Computed values

1. SrCuPuS$_{3}$ (Cmcm): DFT-r2SCAN mean Bader charge (Sr) 1.56 e, mean Bader charge (Cu) 0.40 e, mean Bader charge (Pu) 1.77 e, mean Bader charge (S) -1.24 e
2. Na2NiMnO4 (P2/m): r2SCAN+U energy above hull 20 meV/atom, density 4.62 g/cm³
3. LaAg4Ga8 (I4/mmm): DFT-r2SCAN permittivity at 633 nm (ε1) -19, permittivity at 633 nm (ε2) 26
4. C$_{10}$H$_{14}$INO$_{3}$ (P$\bar{1}$): r2SCAN+rVV10 bulk modulus 12 GPa
5. K$_{2}$NaTlO$_{3}$ (P2$_{1}$/c): DFT-r2SCAN volume 19 Å³/atom
6. CaCoZnP (P4/nmm): DFT-r2SCAN mean Bader charge (Ca) 1.37 e, mean Bader charge (Co) 0.06 e, mean Bader charge (Zn) -0.44 e, mean Bader charge (P) -0.99 e
7. half-Heusler ZrCoSn: DFT-r2SCAN unscreened plasma energy of free electrons 2.87 eV, lowest plasmon 15.32 eV, sunlight absorbed by an opaque piece 56 %, daylight through a 10 nm film 25 %, mean interband ε2 from 800 to 2500 nm 11
8. Sr$_{2}$Pd$_{3}$InAs$_{4}$ (P$\bar{4}$m2): DFT-r2SCAN resistivity times mean free path along worst axis 35.7 ×10⁻¹⁶ Ω m²